Computed values

formula, space group, case, functional, remark, result
Al₆VTa, "Cmmm, #65", "(010) biaxial strain, ε_∥ = +2%, ε_⊥ = 0", DFT (r2SCAN), doubtful, energy difference ΔE with respect to the unstrained lattice 12.96 meV atom⁻¹
Mn3Fe2Co2, R3m, -0.5% biaxial strain in the (0001) plane, MEAM (force field), -, energy difference ΔE with respect to the unstrained lattice 0.530 meV atom⁻¹; mean in-plane normal stress in the tension-positive convention -1.464 GPa